Relaxed structures from a DFT study of Si3H8 adsorbed on Si-terminated NiSi2(111) precovered with 5.2 CH2CHCH2 per nm²

They can include metastable forms and reference structures, such as a clean host or a free molecule. Learned potentials proposed many of the starting structures, and made any amorphous part.

A slab (C18H38Ni36Si75), relaxed in rev-vdW-DF2 with the first 54 atoms held:
167
Lattice="11.5344 0 0 -5.7672 9.9891 0 0 0 32.5" pbc="T T F"
Si 0 2.22 6
Si 3.845 2.22 6
Si 7.69 2.22 6
Si -1.922 5.55 6
Si 1.922 5.55 6
Si 5.767 5.55 6
Si -3.845 8.879 6
Si 0 8.879 6
Si 3.845 8.879 6
Ni 1.922 1.11 6.785
Ni 5.767 1.11 6.785
Ni 9.612 1.11 6.785
Ni 0 4.44 6.785
Ni 3.845 4.44 6.785
Ni 7.69 4.44 6.785
Ni -1.922 7.769 6.785
Ni 1.922 7.769 6.785
Ni 5.767 7.769 6.785
Si 0 0 7.57
Si 3.845 0 7.57
Si 7.69 0 7.57
Si -1.922 3.33 7.57
Si 1.922 3.33 7.57
Si 5.767 3.33 7.57
Si -3.845 6.659 7.57
Si 0 6.659 7.57
Si 3.845 6.659 7.57
Si 1.922 1.11 9.139
Si 5.767 1.11 9.139
Si 9.612 1.11 9.139
Si 0 4.44 9.139
Si 3.845 4.44 9.139
Si 7.69 4.44 9.139
Si -1.922 7.769 9.139
Si 1.922 7.769 9.139
Si 5.767 7.769 9.139
Ni 0 0 9.924
Ni 3.845 0 9.924
Ni 7.69 0 9.924
Ni -1.922 3.33 9.924
Ni 1.922 3.33 9.924
Ni 5.767 3.33 9.924
Ni -3.845 6.659 9.924
Ni 0 6.659 9.924
Ni 3.845 6.659 9.924
Si 0 2.22 10.709
Si 3.845 2.22 10.709
Si 7.69 2.22 10.709
Si -1.922 5.55 10.709
Si 1.922 5.55 10.709
Si 5.767 5.55 10.709
Si -3.845 8.879 10.709
Si 0 8.879 10.709
Si 3.845 8.879 10.709
Si -1.903 3.32 12.285
Si 1.967 3.316 12.287
Si 5.79 3.322 12.297
Si 3.868 6.646 12.288
Si -3.839 6.683 12.289
Si 0.021 6.66 12.285
Si -5.729 9.969 12.296
Si -1.886 9.987 12.297
Si 1.959 9.959 12.299
Ni 0.035 2.214 13.016
Ni 7.719 2.189 13.05
Ni 1.944 5.534 13.008
Ni -1.924 5.563 13.003
Ni 5.78 5.558 13.044
Ni 0.028 8.868 13.023
Ni 3.886 2.218 13.052
Ni 3.899 8.845 13.062
Ni -3.798 8.89 13.068
Si 7.687 4.433 13.719
Si 1.958 1.12 13.814
Si 5.79 1.073 13.827
Si 9.656 1.076 13.785
Si 0.017 4.447 13.755
Si 1.945 7.755 13.822
Si 3.854 4.449 13.858
Si -1.87 7.777 13.879
Si 5.83 7.751 13.904
Si 0.068 2.281 15.443
Si -1.946 5.516 15.361
Si 1.906 5.575 15.436
Si 7.722 2.126 15.494
Si 3.914 2.223 15.514
Si 5.761 5.559 15.542
Si 3.992 8.845 15.526
Si -3.723 8.913 15.515
Si 0.082 8.789 15.569
Ni 7.682 4.353 15.933
Ni 9.719 1.113 16.019
Ni -0.033 4.488 15.992
Ni 5.8 1.039 16.068
Ni 1.974 1.173 16.068
Ni 3.864 4.445 16.111
Ni 2.076 7.774 16.053
Ni -1.832 7.695 16.162
Ni 5.959 7.768 16.206
Si -1.91 3.324 16.808
Si 0.077 0.073 16.879
Si 5.768 3.304 16.904
Si 1.896 3.414 16.91
Si -3.732 6.52 16.861
Si 2.018 9.958 16.926
Si -1.883 9.964 16.973
Si 3.224 6.186 17.515
Si -0.663 6.135 17.588
C 5.588 7.869 18.256
C 4.197 7.422 18.615
C 5.932 9.304 18.632
H 7.877 1.52 18.744
C -1.971 3.804 18.659
C 1.715 3.987 18.734
C -3.37 6.003 18.67
H 6.291 7.184 18.73
H 1.106 7.492 18.748
H 3.508 8.276 18.67
C 8.098 0.443 18.797
C 5.962 3.203 18.834
C -1.998 5.333 18.79
C 1.964 5.507 18.825
C 3.696 0.252 18.895
C 0.75 6.453 18.855
H 9.178 0.363 18.984
H 7.03 3.427 18.974
H -4.562 9.385 18.973
H 2.736 0.758 19.088
H 4.474 1.005 19.1
H 5.833 2.155 19.137
H -1.047 3.397 19.1
H 0.736 3.687 19.137
H 7.355 5.388 19.091
H 8.744 3.311 19.204
H 2.485 3.457 19.318
H -3.347 6.938 19.253
H 5.28 9.749 19.4
H 5.173 5.162 19.459
H -1.063 8.383 19.531
H 4.203 6.99 19.637
C 5.169 4.098 19.714
H -1.611 5.586 19.795
H 2.51 5.676 19.775
H 0.253 6.407 19.844
C -1.884 9.062 19.788
H 0.459 9.897 19.828
C 1.547 9.818 19.899
H -0.124 1.697 20.492
C 4.5 3.697 20.802
C -2.631 8.779 20.862
C 2.065 9.21 20.973
H 4.474 2.646 21.105
H 3.145 9.102 21.108
H -3.466 9.415 21.167
H 7.983 2.802 21.373
H 3.954 4.405 21.429
H -2.43 7.899 21.477
H -0.265 5.111 21.695
H 7.828 5.193 21.788
H 1.422 8.797 21.753
Si 0.201 1.999 21.919
H 1.689 2.065 22.055
Si 8.365 3.9 22.31
Si -0.826 4.011 22.545
H -0.304 0.866 22.756
H 7.745 3.62 23.64
H -0.475 4.329 23.965

A slab (C18H38Ni36Si75), relaxed in rev-vdW-DF2 with the first 54 atoms held:
167
Lattice="11.5344 0 0 -5.7672 9.9891 0 0 0 32.5" pbc="T T F"
Si 0 2.22 6
Si 3.845 2.22 6
Si 7.69 2.22 6
Si -1.922 5.55 6
Si 1.922 5.55 6
Si 5.767 5.55 6
Si -3.845 8.879 6
Si 0 8.879 6
Si 3.845 8.879 6
Ni 1.922 1.11 6.785
Ni 5.767 1.11 6.785
Ni 9.612 1.11 6.785
Ni 0 4.44 6.785
Ni 3.845 4.44 6.785
Ni 7.69 4.44 6.785
Ni -1.922 7.769 6.785
Ni 1.922 7.769 6.785
Ni 5.767 7.769 6.785
Si 0 0 7.57
Si 3.845 0 7.57
Si 7.69 0 7.57
Si -1.922 3.33 7.57
Si 1.922 3.33 7.57
Si 5.767 3.33 7.57
Si -3.845 6.659 7.57
Si 0 6.659 7.57
Si 3.845 6.659 7.57
Si 1.922 1.11 9.139
Si 5.767 1.11 9.139
Si 9.612 1.11 9.139
Si 0 4.44 9.139
Si 3.845 4.44 9.139
Si 7.69 4.44 9.139
Si -1.922 7.769 9.139
Si 1.922 7.769 9.139
Si 5.767 7.769 9.139
Ni 0 0 9.924
Ni 3.845 0 9.924
Ni 7.69 0 9.924
Ni -1.922 3.33 9.924
Ni 1.922 3.33 9.924
Ni 5.767 3.33 9.924
Ni -3.845 6.659 9.924
Ni 0 6.659 9.924
Ni 3.845 6.659 9.924
Si 0 2.22 10.709
Si 3.845 2.22 10.709
Si 7.69 2.22 10.709
Si -1.922 5.55 10.709
Si 1.922 5.55 10.709
Si 5.767 5.55 10.709
Si -3.845 8.879 10.709
Si 0 8.879 10.709
Si 3.845 8.879 10.709
Si 7.721 0.004 12.296
Si -1.9 3.337 12.294
Si 1.957 3.308 12.274
Si 5.797 3.332 12.299
Si -3.839 6.657 12.323
Si 0.009 6.664 12.281
Si 3.895 6.656 12.286
Si -5.708 9.966 12.303
Si -1.909 9.962 12.302
Ni 0.038 2.203 13.01
Ni 3.872 2.192 13.013
Ni 1.951 5.541 12.98
Ni -1.903 5.562 13.024
Ni 0.024 8.877 13.024
Ni 3.902 8.865 13.035
Ni 7.718 2.234 13.052
Ni 5.775 5.548 13.103
Ni -3.816 8.859 13.114
Si 9.649 1.096 13.749
Si 0.026 4.443 13.747
Si 1.955 7.751 13.712
Si 5.787 1.106 13.808
Si 3.848 4.402 13.771
Si 1.968 1.107 13.861
Si 7.727 4.459 13.852
Si -1.881 7.759 13.878
Si 5.799 7.768 13.957
Si 0.064 2.225 15.395
Si 2.03 5.533 15.359
Si 3.935 2.228 15.506
Si 7.738 2.223 15.505
Si -1.839 5.553 15.509
Si 0.072 8.853 15.484
Si 3.949 8.916 15.508
Si 5.906 5.648 15.641
Si -3.743 8.932 15.626
Ni 2.023 7.812 15.914
Ni 5.844 1.062 16.048
Ni 9.68 1.149 15.979
Ni 0.103 4.44 15.978
Ni 4.045 4.46 15.989
Ni 1.995 1.221 16.127
Ni 7.789 4.45 16.111
Ni -1.804 7.744 16.145
Ni 5.838 7.855 16.259
Si 2.01 9.964 16.85
Si -1.806 3.336 16.87
Si 5.886 3.297 16.93
Si 0.229 6.6 16.901
Si 3.94 0.019 16.98
Si 0.055 0.158 17.004
Si 3.629 6.537 17.012
Si -3.723 6.686 17.06
Si 1.342 3.155 17.495
H 3.572 3.89 18.357
C 2.551 4.231 18.573
C 2.527 5.781 18.553
C 1.101 6.384 18.621
C -1.304 3.15 18.71
C 7.947 0.021 18.769
C -0.013 0.902 18.792
C 0.061 2.438 18.811
C 5.75 2.896 18.825
H 3.953 8.664 18.823
H 4.787 2.358 18.882
H -3.163 9.368 18.869
C -2.233 9.967 18.874
H 8.316 1.047 18.955
H 6.528 2.142 19.011
C -3.649 6.569 18.995
H -1.232 4.177 19.112
H 1.144 7.376 19.095
H 3.251 0.995 19.195
H 7.849 5.483 19.182
H 1.177 9.957 19.222
H 0.858 0.479 19.319
H 10.634 0.541 19.333
H 9.45 2.638 19.302
H 0.466 5.744 19.263
H -2.662 6.929 19.326
H 5.765 7.013 19.385
C 3.106 9.027 19.419
H 3.06 6.123 19.46
H 2.34 3.891 19.61
H -0.93 8.337 19.572
C 6.781 7.246 19.73
H 0.506 2.725 19.784
H 5.115 4.795 19.773
C -1.259 9.357 19.812
C 5.814 3.955 19.866
C 2.977 8.58 20.673
C -4.602 8.099 20.752
C 6.651 3.929 20.91
C -0.788 9.944 20.92
H 7.362 3.109 21.048
H 3.691 7.874 21.103
H -3.614 8.37 21.133
H 4.688 0.972 21.199
H 2.087 1.573 21.234
H 6.069 8.553 21.241
H 2.156 8.905 21.318
H 0.712 5.102 21.525
H 10.011 2.041 21.61
H -0.094 9.429 21.586
H 6.664 4.731 21.65
H 3.093 4.957 21.972
Si 1.742 4.518 22.439
Si 1.544 2.177 22.491
Si -0.708 1.573 22.771
H 10.667 0.095 22.91
H 2.353 1.645 23.634
H 1.507 5.062 23.81
H -1.236 2.225 24.008

A slab (C18H38Ni36Si75), relaxed in rev-vdW-DF2 with the first 54 atoms held:
167
Lattice="11.5344 0 0 -5.7672 9.9891 0 0 0 32.5" pbc="T T F"
Si 0 2.22 6
Si 3.845 2.22 6
Si 7.69 2.22 6
Si -1.922 5.55 6
Si 1.922 5.55 6
Si 5.767 5.55 6
Si -3.845 8.879 6
Si 0 8.879 6
Si 3.845 8.879 6
Ni 1.922 1.11 6.785
Ni 5.767 1.11 6.785
Ni 9.612 1.11 6.785
Ni 0 4.44 6.785
Ni 3.845 4.44 6.785
Ni 7.69 4.44 6.785
Ni -1.922 7.769 6.785
Ni 1.922 7.769 6.785
Ni 5.767 7.769 6.785
Si 0 0 7.57
Si 3.845 0 7.57
Si 7.69 0 7.57
Si -1.922 3.33 7.57
Si 1.922 3.33 7.57
Si 5.767 3.33 7.57
Si -3.845 6.659 7.57
Si 0 6.659 7.57
Si 3.845 6.659 7.57
Si 1.922 1.11 9.139
Si 5.767 1.11 9.139
Si 9.612 1.11 9.139
Si 0 4.44 9.139
Si 3.845 4.44 9.139
Si 7.69 4.44 9.139
Si -1.922 7.769 9.139
Si 1.922 7.769 9.139
Si 5.767 7.769 9.139
Ni 0 0 9.924
Ni 3.845 0 9.924
Ni 7.69 0 9.924
Ni -1.922 3.33 9.924
Ni 1.922 3.33 9.924
Ni 5.767 3.33 9.924
Ni -3.845 6.659 9.924
Ni 0 6.659 9.924
Ni 3.845 6.659 9.924
Si 0 2.22 10.709
Si 3.845 2.22 10.709
Si 7.69 2.22 10.709
Si -1.922 5.55 10.709
Si 1.922 5.55 10.709
Si 5.767 5.55 10.709
Si -3.845 8.879 10.709
Si 0 8.879 10.709
Si 3.845 8.879 10.709
Si 3.892 0 12.298
Si -1.908 3.317 12.283
Si 1.961 3.317 12.285
Si 5.786 3.329 12.297
Si 3.866 6.648 12.287
Si -3.836 6.681 12.291
Si 0.016 6.66 12.285
Si -5.719 9.967 12.296
Si 1.966 9.958 12.299
Ni 0.031 2.211 13.015
Ni 3.882 2.221 13.049
Ni 7.71 2.192 13.039
Ni 1.935 5.537 13.001
Ni -1.929 5.552 13.004
Ni 5.78 5.565 13.049
Ni 0.042 8.869 13.034
Ni 3.912 8.845 13.064
Ni -3.782 8.89 13.069
Si 7.678 4.429 13.743
Si 1.958 1.123 13.818
Si 5.784 1.077 13.832
Si 9.645 1.082 13.768
Si 0.014 4.445 13.761
Si 3.848 4.455 13.831
Si 1.953 7.756 13.831
Si -1.859 7.766 13.868
Si 5.846 7.755 13.91
Si 0.048 2.276 15.435
Si -1.962 5.493 15.361
Si 1.89 5.578 15.43
Si 7.689 2.137 15.488
Si 3.904 2.262 15.517
Si 4.015 8.847 15.511
Si -3.672 8.919 15.506
Si 5.75 5.589 15.565
Si 0.112 8.797 15.575
Ni 9.67 1.119 15.999
Ni 7.653 4.358 15.966
Ni -0.041 4.474 16.002
Ni 5.771 1.06 16.074
Ni 1.969 1.185 16.072
Ni 3.842 4.481 16.071
Ni -1.792 7.665 16.144
Ni 2.117 7.774 16.073
Ni 6.003 7.818 16.218
Si 0.059 0.105 16.838
Si 9.604 3.32 16.81
Si 1.894 3.441 16.92
Si -3.717 6.525 16.873
Si 2.024 9.931 16.922
Si 5.763 3.319 16.957
Si -1.877 9.956 16.964
Si 3.263 6.283 17.497
Si -0.65 6.096 17.599
C 5.66 8.018 18.281
C 5.466 9.498 18.596
C -2.09 3.785 18.656
C -3.341 6.061 18.693
C 4.568 7.056 18.696
H 1.069 7.512 18.703
H 6.605 7.718 18.738
C 7.541 0.39 18.797
H 7.864 1.442 18.82
H 4.578 2.416 18.835
C 1.76 4.035 18.751
C -2.004 5.314 18.801
C 2.014 5.56 18.826
H -3.301 9.244 18.769
C -2.425 9.915 18.836
H 6.437 0.391 18.852
C 5.234 3.305 18.86
H 4.575 4.18 18.944
C 0.765 6.464 18.856
H 4.436 9.751 18.864
H 2.957 0.923 19.11
H 8.508 3.393 19.087
H 7.362 5.498 19.149
H 5.042 6.161 19.139
H -1.257 3.295 19.191
H 0.773 3.754 19.16
H 2.514 3.498 19.348
H -3.242 7.006 19.254
H -5.402 9.881 19.384
H 3.948 7.505 19.496
H -1.048 8.412 19.666
H -1.604 5.523 19.811
H 2.554 5.74 19.778
H 0.279 6.412 19.85
C -1.47 9.408 19.853
C 2.288 9.661 19.994
C 6.106 3.23 20.063
H 1.962 8.624 20.123
H 6.713 2.331 20.192
H 9.15 1.264 20.884
C 4.66 0.082 20.958
C 8.804 0.229 20.955
C 6.124 4.146 21.042
H 5.514 5.052 21.002
H 4.268 1.077 21.182
H -4.139 7.588 21.207
H -2.138 3.748 21.556
H -0.391 9.652 21.668
H 3.345 9.652 21.836
H 6.744 4.009 21.93
H -0.609 7.055 21.922
Si -3.683 7.649 22.627
Si -1.7 4.248 22.893
Si -1.606 6.593 22.939
H -3.611 9.078 23.05
H -0.353 3.672 23.192
H 6.829 6.955 23.471
H 8.866 3.751 23.917
H -1.086 6.997 24.285

A slab (C18H38Ni36Si75), relaxed in rev-vdW-DF2 with the first 54 atoms held:
167
Lattice="11.5344 0 0 -5.7672 9.9891 0 0 0 32.5" pbc="T T F"
Si 0 2.22 6
Si 3.845 2.22 6
Si 7.69 2.22 6
Si -1.922 5.55 6
Si 1.922 5.55 6
Si 5.767 5.55 6
Si -3.845 8.879 6
Si 0 8.879 6
Si 3.845 8.879 6
Ni 1.922 1.11 6.785
Ni 5.767 1.11 6.785
Ni 9.612 1.11 6.785
Ni 0 4.44 6.785
Ni 3.845 4.44 6.785
Ni 7.69 4.44 6.785
Ni -1.922 7.769 6.785
Ni 1.922 7.769 6.785
Ni 5.767 7.769 6.785
Si 0 0 7.57
Si 3.845 0 7.57
Si 7.69 0 7.57
Si -1.922 3.33 7.57
Si 1.922 3.33 7.57
Si 5.767 3.33 7.57
Si -3.845 6.659 7.57
Si 0 6.659 7.57
Si 3.845 6.659 7.57
Si 1.922 1.11 9.139
Si 5.767 1.11 9.139
Si 9.612 1.11 9.139
Si 0 4.44 9.139
Si 3.845 4.44 9.139
Si 7.69 4.44 9.139
Si -1.922 7.769 9.139
Si 1.922 7.769 9.139
Si 5.767 7.769 9.139
Ni 0 0 9.924
Ni 3.845 0 9.924
Ni 7.69 0 9.924
Ni -1.922 3.33 9.924
Ni 1.922 3.33 9.924
Ni 5.767 3.33 9.924
Ni -3.845 6.659 9.924
Ni 0 6.659 9.924
Ni 3.845 6.659 9.924
Si 0 2.22 10.709
Si 3.845 2.22 10.709
Si 7.69 2.22 10.709
Si -1.922 5.55 10.709
Si 1.922 5.55 10.709
Si 5.767 5.55 10.709
Si -3.845 8.879 10.709
Si 0 8.879 10.709
Si 3.845 8.879 10.709
Si 7.723 0.004 12.296
Si -1.898 3.338 12.293
Si 1.958 3.309 12.274
Si 5.798 3.332 12.298
Si -3.837 6.657 12.324
Si 0.01 6.663 12.281
Si 3.896 6.655 12.287
Si -5.707 9.966 12.303
Si -1.907 9.961 12.302
Ni 0.039 2.204 13.01
Ni 3.874 2.192 13.011
Ni 1.951 5.541 12.981
Ni -1.902 5.562 13.025
Ni 0.026 8.877 13.024
Ni 3.904 8.865 13.035
Ni 7.72 2.234 13.052
Ni 5.777 5.546 13.102
Ni -3.814 8.859 13.115
Si 9.651 1.096 13.746
Si 1.956 7.751 13.712
Si 5.789 1.106 13.806
Si 0.027 4.444 13.752
Si 3.849 4.401 13.77
Si 1.97 1.109 13.858
Si 7.729 4.459 13.854
Si -1.879 7.759 13.879
Si 5.802 7.766 13.955
Si 0.067 2.228 15.395
Si 2.032 5.533 15.361
Si 3.939 2.23 15.504
Si 7.741 2.223 15.504
Si -1.837 5.554 15.511
Si 0.075 8.852 15.484
Si 3.953 8.913 15.507
Si 5.911 5.645 15.641
Si -3.738 8.933 15.626
Ni 2.026 7.81 15.914
Ni 5.845 1.062 16.045
Ni 9.683 1.147 15.975
Ni 0.105 4.442 15.984
Ni 4.048 4.46 15.989
Ni 2.001 1.225 16.123
Ni 7.794 4.447 16.114
Ni -1.799 7.745 16.147
Ni 5.844 7.851 16.256
Si 2.011 9.966 16.841
Si -1.802 3.332 16.876
Si 5.887 3.296 16.929
Si 0.233 6.6 16.91
Si 3.942 0.022 16.981
Si 0.06 0.155 16.99
Si 3.635 6.535 17.011
Si -3.718 6.686 17.061
Si 1.352 3.162 17.496
H 3.568 3.89 18.407
C 2.545 4.241 18.594
C 2.536 5.791 18.558
C 1.114 6.401 18.631
C -1.292 3.135 18.714
C 7.941 0.029 18.758
C 0.001 0.89 18.777
C 0.074 2.425 18.804
C 5.753 2.894 18.823
H 3.943 8.663 18.806
H 8.298 1.059 18.944
H 4.784 2.371 18.888
H -3.157 9.358 18.869
C -2.234 9.968 18.876
H 6.521 2.129 19.005
C -3.636 6.574 18.995
H -1.219 4.162 19.116
H 1.164 7.399 19.091
H 3.238 0.991 19.201
H 7.869 5.487 19.184
H 1.172 9.954 19.209
H 0.873 0.465 19.299
H 10.651 0.527 19.322
H 9.467 2.621 19.312
H 0.481 5.77 19.286
H -2.65 6.939 19.322
H 5.777 7.02 19.387
C 3.112 9.048 19.412
H 3.076 6.136 19.46
H 2.306 3.919 19.631
H -0.899 8.358 19.563
C 6.794 7.246 19.736
H 0.524 2.707 19.776
H 5.156 4.804 19.771
C -1.254 9.366 19.815
C 5.843 3.955 19.86
C 3.012 8.638 20.68
C -4.587 8.087 20.766
C 6.692 3.922 20.894
C -0.809 9.949 20.935
H 7.393 3.092 21.028
H 3.734 7.942 21.112
H -3.597 8.352 21.149
H 4.638 0.964 21.227
H -0.263 4.685 21.314
H 6.086 8.543 21.258
H 2.209 8.984 21.336
H 1.844 1.519 21.521
H 6.724 4.726 21.631
H -0.108 9.441 21.601
H 3.315 5.085 21.711
H -0.518 1.137 21.955
Si 0.708 1.843 22.439
Si 0.382 4.165 22.563
Si 2.433 5.251 22.907
H 2.24 6.71 23.162
H -0.537 4.469 23.705
H 1.054 1.333 23.801
H 3.125 4.65 24.087

A slab (C18H38Ni36Si75), relaxed in rev-vdW-DF2 with the first 54 atoms held:
167
Lattice="11.5344 0 0 -5.7672 9.9891 0 0 0 32.5" pbc="T T F"
Si 0 2.22 6
Si 3.845 2.22 6
Si 7.69 2.22 6
Si -1.922 5.55 6
Si 1.922 5.55 6
Si 5.767 5.55 6
Si -3.845 8.879 6
Si 0 8.879 6
Si 3.845 8.879 6
Ni 1.922 1.11 6.785
Ni 5.767 1.11 6.785
Ni 9.612 1.11 6.785
Ni 0 4.44 6.785
Ni 3.845 4.44 6.785
Ni 7.69 4.44 6.785
Ni -1.922 7.769 6.785
Ni 1.922 7.769 6.785
Ni 5.767 7.769 6.785
Si 0 0 7.57
Si 3.845 0 7.57
Si 7.69 0 7.57
Si -1.922 3.33 7.57
Si 1.922 3.33 7.57
Si 5.767 3.33 7.57
Si -3.845 6.659 7.57
Si 0 6.659 7.57
Si 3.845 6.659 7.57
Si 1.922 1.11 9.139
Si 5.767 1.11 9.139
Si 9.612 1.11 9.139
Si 0 4.44 9.139
Si 3.845 4.44 9.139
Si 7.69 4.44 9.139
Si -1.922 7.769 9.139
Si 1.922 7.769 9.139
Si 5.767 7.769 9.139
Ni 0 0 9.924
Ni 3.845 0 9.924
Ni 7.69 0 9.924
Ni -1.922 3.33 9.924
Ni 1.922 3.33 9.924
Ni 5.767 3.33 9.924
Ni -3.845 6.659 9.924
Ni 0 6.659 9.924
Ni 3.845 6.659 9.924
Si 0 2.22 10.709
Si 3.845 2.22 10.709
Si 7.69 2.22 10.709
Si -1.922 5.55 10.709
Si 1.922 5.55 10.709
Si 5.767 5.55 10.709
Si -3.845 8.879 10.709
Si 0 8.879 10.709
Si 3.845 8.879 10.709
Si 3.853 0.006 12.299
Si -1.895 3.336 12.287
Si 1.943 3.312 12.289
Si 5.786 3.331 12.296
Si 0.015 6.649 12.298
Si 3.881 6.613 12.29
Si -3.818 6.652 12.297
Si -5.738 9.969 12.287
Si 1.936 9.981 12.285
Ni 0.016 2.204 13.008
Ni 7.72 2.219 13.018
Ni -1.892 5.549 13.049
Ni 1.947 5.515 13.045
Ni 3.868 8.833 13.002
Ni -3.829 8.868 13.024
Ni 0.007 8.885 13.048
Ni 3.863 2.239 13.062
Ni 5.806 5.544 13.07
Si 1.929 7.733 13.711
Si 1.939 1.097 13.83
Si 5.78 1.126 13.799
Si 9.642 1.083 13.756
Si 0.025 4.402 13.848
Si 7.728 4.426 13.815
Si -1.928 7.769 13.818
Si 3.871 4.454 13.903
Si 5.811 7.769 13.877
Si 0.041 2.111 15.438
Si 7.793 2.18 15.445
Si 3.829 8.81 15.357
Si 3.912 2.29 15.539
Si -1.866 5.537 15.509
Si 1.951 5.465 15.532
Si 5.874 5.573 15.516
Si -0.036 8.89 15.495
Si -3.857 8.927 15.576
Ni 1.872 7.736 15.926
Ni 9.653 0.987 15.994
Ni 5.847 1.13 16.035
Ni 2.034 1.164 16.068
Ni 0.035 4.377 16.098
Ni 7.787 4.388 16.069
Ni -1.937 7.762 16.055
Ni 3.96 4.534 16.206
Ni 5.77 7.818 16.163
Si 1.944 9.934 16.823
Si 3.893 0.006 16.949
Si -1.846 3.2 16.901
Si 5.892 3.292 16.89
Si 0.006 6.6 16.87
Si 3.803 6.76 16.861
Si -3.823 6.646 16.965
Si 1.219 2.97 17.512
Si 4.99 9.611 17.589
C 3.858 4.176 18.26
C 2.77 3.203 18.625
C 5.278 3.771 18.637
H 1.273 0.49 18.675
H 3.162 2.179 18.695
C -1.451 2.766 18.726
H 3.613 5.131 18.727
C 3.547 7.332 18.674
C 2.328 9.636 18.678
C 4.453 0.091 18.821
C 0.204 0.701 18.842
C -0.009 2.225 18.82
C 0.011 6.841 18.791
C 3.644 8.856 18.801
H 4.81 1.131 18.909
C -3.643 6.391 18.885
H 0.757 7.636 18.919
H -0.409 9.461 18.852
H 5.863 4.646 18.955
H 8.2 0.651 19.123
H 9.333 2.075 19.14
H 7.862 5.31 19.1
H -2.606 6.715 19.061
H 2.619 6.931 19.109
H -0.956 7.284 19.058
H 4.382 6.892 19.243
H 1.505 9.164 19.236
H -1.522 3.704 19.3
H 5.354 3.001 19.422
H 1.294 5.202 19.503
H 2.39 3.441 19.64
H -4.66 8.222 19.554
C 0.346 5.714 19.695
H -0.051 0.284 19.837
H 0.406 2.613 19.771
C 6.99 7.157 19.784
H 4.054 9.063 19.808
H 2.611 0.292 20.029
C -2.198 9.756 19.974
C -0.4 5.319 20.735
C 6.354 6.654 20.848
H 6.013 1.648 21.046
H -1.352 5.8 20.976
H -0.925 8.4 21.015
C -1.879 8.931 20.98
H 3.551 5.226 21.131
H 6.45 5.601 21.128
H -0.086 4.498 21.382
H 5.723 7.277 21.484
H -2.568 8.76 21.809
H 2.459 1.86 21.999
Si 5.65 1.706 22.494
Si 3.355 4.858 22.566
Si 3.48 2.534 22.861
H 2.029 5.378 23.014
H 5.82 0.348 23.09
H 6.613 2.635 23.165
H 4.425 5.522 23.371
H 3.129 2.238 24.288
